DFT-PBEsol gives InGa4P5 (#119) an energy of formation of -0.35 eV/atom.
MACE-MPA-0 (machine-learned potential) predicts that CaCo2SiSb (#107) has an energy of formation of -0.47 eV/atom.
DFT-PBEsol predicts that HgAsAlSeTe3 (#1) has an energy of formation of -0.15 eV/atom.
DFT-PBEsol predicts that Sn3InO (#221) has an energy of formation of -0.31 eV/atom.
PET-OMAD-S (machine-learned potential) predicts that In6BiSbTe4 (#12) has an energy of formation of -0.19 eV/atom.
DFT-PBEsol predicts that Pt4Zn3Al (#139) has an energy of formation of -0.70 eV/atom.
PBEsol+D3(BJ) gives Cd3Zn2STe4 (Cm) (remark: doubtful: it includes the strain energy of another functional's geometry) an energy of formation of -0.34 eV/atom.
DFT (r2SCAN) gives SrHfPdAs2 (#119) an energy of formation of -1.10 eV/atom.
SevenNet-l3i5+D3(BJ) (machine-learned potential) predicts that GaAsSiSe (#156) has an energy of formation of -0.28 eV/atom.
MACE-MPA-0 (machine-learned potential) predicts that CoNi7 (#65) has an energy of formation of 0.00 eV/atom.
r2SCAN+SOC predicts that YVN2 (R-3m) has an energy of formation of -1.40 eV/atom.
r2SCAN+SOC gives Ti3WAl4 (#5) (remark: doubtful: it includes the strain energy of another functional's geometry) an energy of formation of -0.27 eV/atom.
hybrid DFT (HSE06) predicts that V2MoPd (#129) (remark: doubtful: it includes the strain energy of another functional's geometry) has an energy of formation of -0.22 eV/atom.
hybrid DFT (HSE06) gives AgIn2AsS2 (I-4m2) (remark: doubtful: it includes the strain energy of another functional's geometry) an energy of formation of -0.46 eV/atom.
hybrid DFT (HSE06) predicts that InGa2Zn (#166) has an energy of formation of 0.09 eV/atom.
PET-MAD-S 1.6 (machine-learned potential) gives BaMgS2 (#59) an energy of formation of -2.08 eV/atom.